Task: estimate the vdW-DF-cx result for Ta5Nb3N6 (space group C2/m, #12) (remark: doubtful: it includes the strain energy of another functional's geometry).
Answer: mixing energy relative to Nb4N3 and Ta4N3 in the I4/mmm structure 3.473 meV/atom